Computed values

We ran rev-vdW-DF2 on the reaction between adsorbed SiH4 and adsorbed F giving adsorbed SiH3 and adsorbed HF on Si-terminated C49-TiSi2(021) (indexed with a < c < b) (remark: this method missed its lab check; a lower path, on which other bonds change too, may exist) and found that its E_a relative to separately adsorbed reactants is 1.40 eV.
When an O atom (bonded to 2 In and 1 Ga at 1.81 to 2.13 Å) (the higher in coupling of 2 such) in a-InGaZnO (In:Ga:Zn = 2:2:1) (defect-free quenched configuration #3) is calculated with LAK on r²SCAN geometries (remark: such values missed their lab check; a learned potential made the glass), the ¹⁷O quadrupole coupling C_Q (eQV_zz/h) is 5.40 MHz.